{"compound": "triclinic AlCaGa3O7", "space_group": "P1", "method": "B1WC", "remark": "doubtful: it includes the strain energy of another functional's geometry", "mixing energy relative to CaGa4O7 and CaAl4O7 in the C2/c structure [meV/atom]": 2.201}